Cu3Au-type AuAg3, (1 1 1) facet, slab thickness = 9.4 Å by GGA-PBEsol => work function 4.7 eV
GeIn2Te4, two-dimensional crystal by r²SCAN => work function 5.3 eV
orthorhombic LiSr2Ge3 in Pnnm, (0 1 0) facet, slab thickness = 17.6 Å by r²SCAN => work function 2.4 eV
Si9C in Imm2, (100) surface, 5.5 Å film by GGA-PBEsol => work function 4.4 eV
trigonal B2CTe in P3m1, two-dimensional crystal, 1-layer slab by LDA (remark: doubtful) => work function 3.3 eV
Cu3Al4 in C2/m, (100) surface, 13.1 Å film by GGA-PBE => work function 4.3 eV
trigonal silver subfluoride (Ag2F) in P-3m1, (10-10) facet, slab thickness = 5.0 Å by LDA => work function 6.3 eV
ThCr2Si2-type LaPd2As2, (1 0 0) facet, slab thickness = 4.3 Å by GGA-PBE => work function 4.5 eV
D022 Ni3Nb, (1 0 0) facet, slab thickness = 5.5 Å by r²SCAN => work function 4.5 eV
Fe2Ni3, (100) slab, film thickness ~7 Å, {211}-oriented with respect to the parent cubic axes, Pt in place of the outermost Fe by GGA-PBE => work function 5.1 eV
hexagonal Ta2VN3 in P-62m, (10-11) facet, slab thickness = 9.6 Å by GGA-PBE => work function 3.8 eV
PdNiIn3 in P3m1, (11-20) surface, 4.4 Å film by revPBE => work function 4.0 eV
tetragonal ordered Hf0.5Zr0.5N in P4/mmm, (1 1 0) facet, slab thickness = 6.9 Å by GGA-PBE => work function 2.2 eV
C14 HfCr2, (10-10) facet, slab thickness = 13.0 Å by GGA-PBEsol => work function 3.8 eV
VNbO4 in I-4m2, (100) surface, 3.9 Å film by GGA-PBEsol => work function 4.6 eV
nickel monosilicide (NiSi), (001) slab, about 11 Å thick, with germanium in place of the outermost silicon by r²SCAN => work function 4.6 eV